formula & symmetry & method & wavelength (dip in reflectance) [nm] & reflectance (dip in reflectance) [%] \\
\hline
CaYMgAl & F-43m & r²SCAN & 740 & 51 \\
orthorhombic La$_{5}$PtSb$_{2}$ & Pbam, #55 & r2SCAN+rVV10 & 430 & 36 \\
hexagonal HfTiGe & P$\bar{6}$2m, #189 & r²SCAN & 460 & 38 \\
orthorhombic Sc$_{6}$Ru$_{2}$Bi & Immm, #71 & r²SCAN & 460 & 48 \\
rhombohedral La$_{6}$NiRuIn$_{2}$ & R$\bar{3}$, #148 & r²SCAN & 420 & 46 \\
monoclinic Fe$_{3}$Ir & P2/m, #10 & r²SCAN & 410 & 51 \\
hexagonal Ba$_{2}$Mg$_{6}$Si$_{3}$ & P$\bar{6}$2m, #189 & r²SCAN & 450 & 47 \\
cubic ScZrPdPt & F$\bar{4}$3m, #216 & r²SCAN & 440 & 20 \\